Computed values

Formula & Case & Method & Remark & Result \\
\hline
bare C54-TiSi2(001) & surface Ti atom (bonded to 8 Si, and to Cl and Zr of the adsorbate; level with the adsorbate-free surface's top heavy atom; one of 2 alike) beside intact adsorbed ZrCl4, coverage 0.64 per nm² & RPBE ΔSCF on r2SCAN+rVV10 geometries & its lab check passed, but had no case like this; the thin slab distorts; the surface is metastable, as it has a lower form; partly dissociated, with a bond stretched by over 18% & XPS chemical shift of Ti 2p3/2 from the substrate component 0.56 eV \\
hydroxyl-covered anatase TiO$_2$(001) with a terminal OH density of 4.7 × 10¹⁴ cm⁻² & surface Ti atom (bonded to 5 O, and to N of the adsorbate; 1.4 Å below the adsorbate-free surface's top heavy atom) beside reacted Hf(NMe2)4 (turned into C8H25HfN4 (with H from the slab, on O and Ti)), coverage = 0.78/nm2 & PBEsol ΔSCF on r2SCAN+rVV10 geometries & its lab check passed, but had no case like this; the real surface's full reconstruction is left out; other products may be lower; less sure, as electrons probably drifted into a level that the hole pulls down; less sure for a transition metal in a compound & XPS chemical shift of Ti 2p3/2 from the substrate component -0.29 eV \\
TiN(111) covered by 2/3 ML O + 1/3 ML OH, both on the N sites that continue the bulk lattice & surface Ti atom (bonded to 3 O, and to 2 F of the adsorbate; 1.0 Å above the adsorbate-free surface's top heavy atom) beside reacted SF6 (split into F4S (with no bond to the surface) and 2 × F (on Ti)), coverage = 1.08/nm2 & r2SCAN ΔSCF on r2SCAN+rVV10 geometries & its lab check passed, but had no case like this; an idealized termination; other products may be lower & XPS chemical shift of Ti 2p3/2 from the substrate component 1.76 eV; Ti 2p3/2 initial-state shift vs. the substrate line 1.74 eV; final-state component of the Ti 2p3/2 CLS (referenced to the substrate line) 0.02 eV \\
bare Ir(111) surface & Ti atom (bonded to 4 F, and to Ir of the surface) of intact adsorbed TiF4, coverage = 0.98/nm2 & RPBE ΔSCF on r2SCAN+rVV10 geometries & not checked against measurements; less sure for a transition metal in a compound & Ti 2p3/2 CLS relative to Ti coordinated to 4 F in an isolated TiF$_4$ molecule, with the pre-adsorption surface work function added -5.59 eV \\
Ru(0001)-(2×2) with 0.25 ML of O in hcp sites & Ti atom (bonded to 4 Cl, and to O and Ru of the surface) of intact adsorbed TiCl4, coverage = 0.99/nm2 & PBEsol ΔSCF on r2SCAN+rVV10 geometries & not checked against measurements; partly dissociated, with a bond stretched by over 18%; at best metastable, as a reacted form is lower; a bond of the surface opens; less sure for a transition metal in a compound & Ti 2p3/2 CLS relative to Ti coordinated to 4 Cl in an isolated TiCl$_4$ molecule, with the pre-adsorption surface work function added -3.97 eV \\
NH$_2$/NH-terminated β-Si$_3$N$_4$(0001) with 6.0 NH$_2$ nm⁻² and 6.0 NH nm⁻² & Ti atom (in C9H21O3Ti; bonded to 3 O, and to N of the surface) of the adsorbed product of the step N-H* + Ti(OiPr)4 → N-Ti(OiPr)3* + iPrOH, coverage = 0.67/nm2 & HSE06 ΔSCF on r2SCAN+rVV10 geometries & not checked against measurements; the product may have lower forms; less sure, as electrons probably drifted into a level that the hole pulls down; less sure for a transition metal in a compound & core-level Ti 2p3/2 binding-energy shift (relative to Ti bonded to 4 O in gaseous Ti(OiPr)4) -1.42 eV \\